First-principles data

Crystal, Space group, System, Theory, Remark, Result
cobalt monosilicide (CoSi), P213, "unsupported (110) film with a thickness of 1.86 nm, made, thickness 36 atomic layers, Si outermost on both faces, cuts 0.58 Å above the Co/Si layer beneath", RPBE on rescaled r²SCAN geometries, functionals differ widely on its moments, maximum magnetic moment per atomic site 0.48 Bohr magnetons; lowest site magnetic moment (largest moment taken as positive) -0.01 Bohr magnetons; sum of local magnetic moments per 48-atom cell 2.46 Bohr magnetons
ditantalum silicide (Ta2Si), I4/mcm, "isolated [100] wire in vacuum, 0.63 nm in diameter,, 12-atom Ta8Si4 repeat unit", DFT (r2SCAN), "magnetic here, unlike the bulk, perhaps spuriously", maximum magnetic moment per atomic site 0.18 Bohr magnetons; lowest site magnetic moment (largest moment taken as positive) -0.06 Bohr magnetons; sum of local magnetic moments per 12-atom cell 0.47 Bohr magnetons
OsAl, Pm-3m, "isolated [100] wire in vacuum, 1.47 nm in diameter,, 38-atom Al19Os19 repeat unit", RPBE on rescaled r²SCAN geometries, functionals differ widely on its moments, maximum magnetic moment per atomic site 0.37 Bohr magnetons; lowest site magnetic moment (largest moment taken as positive) -0.03 Bohr magnetons; sum of local magnetic moments per 38-atom cell 1.47 Bohr magnetons
Ru2Al3, I4/mmm, "free-standing 0.47 nm diameter [100] nanowire, 4 atoms per repeat, as Al2Ru2", PBEsol on rescaled r²SCAN geometries, functionals differ widely on its moments, maximum magnetic moment per atomic site 0.32 Bohr magnetons; lowest site magnetic moment (largest moment taken as positive) -0.01 Bohr magnetons; sum of local magnetic moments per 4-atom cell 0.62 Bohr magnetons
tungsten monocarbide (WC), P-6m2, "isolated [0001] wire in vacuum, 1.59 nm in diameter,, 54-atom W27C27 repeat unit", RPBE on rescaled r²SCAN geometries, functionals differ widely on its moments, maximum magnetic moment per atomic site 0.14 Bohr magnetons; lowest site magnetic moment (largest moment taken as positive) -0.10 Bohr magnetons; sum of local magnetic moments per 54-atom cell 0.37 Bohr magnetons
ScAl, Pm-3m, "isolated [111] wire in vacuum, 1 nm in diameter,, 24-atom Al12Sc12 repeat unit", DFT (r2SCAN), "partly reconstructed from the ideal cut; magnetic here, unlike the bulk, perhaps spuriously", maximum magnetic moment per atomic site 0.45 Bohr magnetons; lowest site magnetic moment (largest moment taken as positive) -0.13 Bohr magnetons; sum of local magnetic moments per 24-atom cell 2.37 Bohr magnetons
triniobium aluminide (Nb3Al), Pm-3n, "unsupported (100) film with a thickness of 1.24 nm, made, 9 atomic planes, Al/Nb termination top and bottom", DFT (r2SCAN), "magnetic here, unlike the bulk, perhaps spuriously; functionals differ widely on its moments", maximum magnetic moment per atomic site 0.22 Bohr magnetons; lowest site magnetic moment (largest moment taken as positive) -0.15 Bohr magnetons; sum of local magnetic moments per 19-atom cell 0.16 Bohr magnetons
titanium trialuminide (TiAl3), I4/mmm, "mode I cleavage on (101), D0₂₂, cleaved between planes 0.87 Å apart, Al-terminated on both sides", DFT (r2SCAN), r2SCAN probably overstates the clean faces' magnetism, maximum local magnetic moment at a rigid opening of 1.4 Å 0.58 Bohr magnetons; maximum local magnetic moment at a rigid opening of 1.9 Å 0.71 Bohr magnetons; maximum local magnetic moment at a rigid opening of 2.6 Å 0.75 Bohr magnetons; maximum local magnetic moment at a rigid opening of 3.6 Å 0.75 Bohr magnetons; maximum local magnetic moment at large rigid separation 0.76 Bohr magnetons
titanium monosilicide (TiSi), Pnma, "isolated [010] wire in vacuum, 1.36 nm in diameter,, 36-atom Ti18Si18 repeat unit", RPBE on rescaled r²SCAN geometries, functionals differ widely on its moments, maximum magnetic moment per atomic site 0.61 Bohr magnetons; lowest site magnetic moment (largest moment taken as positive) -0.03 Bohr magnetons; sum of local magnetic moments per 36-atom cell 2.89 Bohr magnetons